Calculated properties

Task: estimate the r²SCAN ΔSCF result for a Ga atom (neighbours O at 1.82, 1.87, 1.92 and 2.06 Å; H at 1.71 Å; nearest metal Zn at 2.92 Å; 1.71 Å from the defect) at interstitial H (charge -1; as H on metal; nearest metals Ga at 1.7 Å, Zn at 1.8 Å, Ga at 2.2 Å, Ga at 2.6 Å and In at 3.5 Å) in a-InGaZnO (In:Ga:Zn = 1:3:6) (remark: not checked against measurements; a learned potential made the glass; usually not the lowest form at this charge; without the cell's charged background, about 0.2 eV higher per unit of positive charge).
Answer: Ga 2p core-level shift (CLS) from the mean Ga binding energy in the pristine film -0.39 eV